At the DFT (PBE) level, lutetium vanadium antimonide (Lu6VSb2) (space group P-62m) shows an E_f of -0.44 eV atom⁻¹. According to r2SCAN+U+rVV10, ZnMn2O4 (space group I41/amd) has a calculated density of 5.29 g cm⁻³ and a formation energy ΔEcp relative to the most competing phases of -33 meV/atom. As measured, ZnMn2O4 (I41/amd) has a density of 5.2 g/cm³ (hetaerolite). At the PBEsol+DMFT at 600 K, paramagnetic level, iron iodide (FeI2) (space group P-3m1) shows a largest single-axis instantaneous local moment from dynamical mean-field theory of 3.88 μ_B, a maximum persistent local moment μ_loc (one Cartesian component, paramagnetic DMFT) of 3.9 μ_B and a paramagnetic DFT+DMFT gap of 2.5 eV. According to r2SCAN meta-GGA, CsTiF5 (space group Pnma) has a calculated density of 3.66 g cm⁻³, a formation energy ΔEcp relative to the most competing phases of -7 meV/atom and an E_coh of 5.01 eV atom⁻¹. At the r2SCAN+U level, NaLiNiF6 (space group P321) shows a total magnetic moment per atom of 0.00 μB/atom. At the r2SCAN+U+rVV10 level, bismuth vanadium oxide (Bi2VO5) (space group I4mm) shows a calculated density of 8.24 g cm⁻³. At the r2SCAN+D4 level, O (space group I4/mmm) shows a total magnetic moment per atom of 0.00 μB/atom. According to r2SCAN meta-GGA, indium iridium fluoride (InIrF6) (space group R-3) has a calculated bandgap energy of 2.28 eV. According to DFT (PBE), potassium iron arsenide (KFeAs2) (space group P21/m) has an E_f of -0.28 eV atom⁻¹. According to r2SCAN meta-GGA, Mo4CrGeB2 (space group I4/mcm) has an E_f of -0.32 eV atom⁻¹. At the r2SCAN+U level, rubidium iron oxide (RbFeO3) (space group P63/mmc) shows a calculated density of 4.13 g cm⁻³ and a formation energy ΔEcp relative to the most competing phases of 113 meV/atom. At the DFT (PBE) level, MgAg2Ga (space group Fm-3m) shows a total magnetic moment per atom of 0.00 μB/atom.